α-quartz SiO2, substitutional Ge on the Si site (Ge_Si), N↑ − N↓ equivalent to 0 μB at q = 0 and 1 μB at q = -1
functional: DD-r2SCAN
remark: the same atoms are lower as another defect; one vibration describes it poorly; such values missed their lab check
Huang Rhys factor (charge 0, from the geometry of charge -1): 99
effective phonon energy (charge 0, along the 0/-1 configuration coordinate): 28 meV
effective phonon energy (charge -1, along the 0/-1 configuration coordinate): 33 meV
emission width at 0 K (hole capture at charge -1): 0.75 eV

4H-SiC, N-H pair (N_C–H_i), C(k) site, total magnetization 0 μ_B (q = +2) and 1 μ_B (q = +1)
functional: HISS
remark: it has rearranged away from the named sites; one charge is never the lowest (negative U); the pair isn't bound at some charges; one vibration describes it poorly; from an extrapolated curve; such values missed their lab check
Huang Rhys factor (charge +1, from the geometry of charge +2): 19